DFT results

- gaseous GaOBr, name: bromooxogallium: ωB97X-D3(BJ) harmonic wavenumber (mode 1 of 4 in ascending order) 150 cm-1, harmonic wavenumber (mode 2 of 4 in ascending order) 150 cm-1, harmonic wavenumber (mode 3 of 4 in ascending order) 334 cm-1, harmonic wavenumber (mode 4 of 4 in ascending order) 967 cm-1
- (100) 180° DW in polar Pca21-phase ZrO2, tetragonal pattern unchanged across the wall, polar layers lined up, nonpolar axes a and b strained by +3% and 0%, respectively: r²SCAN+rVV10 mean bond length of Zr (inside a domain) 2.177 Å, mean bond length of Zr (at the wall) 2.176 Å, mean bond length of Zr (at the moving wall's transition state) 2.191 Å
- bare Pt(111), one impact of a neutral 6.8 eV Xe atom, incident at 45° from the normal, on a line that passes 1.09 Å from Pt at the top and 1.00 Å from Pt at the top, slab at 0 K, depths below the host's highest atom, negative above it: r²SCAN molecular dynamics (remark: one trajectory, not a mean) kinetic energy of the slab (at 352.1 fs) 1.53 eV, kinetic energy of the slab (at 394.1 fs) 1.31 eV
- aqueous conversion of [Hf(OH)3(H2O)4]⁺ (pentagonal bipyramidal, singlet) to [Hf(OH)3(H2O)3]⁺ (octahedral, singlet), equation balanced using liquid H2O: LC-ωPBE-D3(BJ)/SMD//B3LYP-D4 with no outer waters (remark: not checked against measurements) standard Gibbs energy change at 25 °C -25.1 kJ/mol
- interstitial H in amorphous In-Ga-Zn-O with an In:Ga:Zn atomic ratio of 2:1:2, realization no. 6 of the 161-atom cell: HSE06 + transition-state theory with r²SCAN prefactors (remark: a learned potential made the glass; the activation energy is too high, to judge by measurements) activation energy of the defect's diffusivity (charge +1, 100 to 400 °C) 1.33 eV, log10 of the diffusivity's Arrhenius prefactor in cm²/s (charge +1, 100 to 400 °C) -1.5
- initially bare RuAl(110), after adsorbing 4.0 H per nm², 1.00 nm² cell: r²SCAN+rVV10 (remark: r2SCAN+rVV10's magnetism here may be an artefact; this method missed its lab check on level shifts) work function 4.81 eV, change in work function from the unmodified surface -0.02 eV
- amorphous SiO2 with 4.1 OH per 100 Å² of surface, reaction O-H* + MoF6 → O-MoF5* + HF at a full inhibitor layer of acetic acid (bound by AcOH + OH* → C2H3O2* + H2O; 3.4 per nm²), 10 Pa gas pressure, 1.45 nm² cell: transition-state theory on rev-vdW-DF2//r²SCAN+rVV10 (remark: not checked against measurements; one patch of a glass that a learned potential made; the slab has a lower form; with estimated vibrations) log10 of the rate constant of the reaction from the adsorbed state in s⁻¹ (400 °C) -2.3
- InGaZnO4 in the amorphous phase, O atom (bonded to 1 In, 1 Ga and 1 Zn; 2.48 Å from the defect) at interstitial H (charge -1; as H on metal; nearest metals Zn at 1.6 Å, Zn at 1.7 Å, Zn at 3.0 Å, Ga at 3.1 Å and Zn at 3.2 Å): LAK on r²SCAN geometries (remark: such values missed their lab check; a learned potential made the glass; usually not the lowest form at this charge) quadrupole coupling C_Q of ¹⁷O 3.75 MHz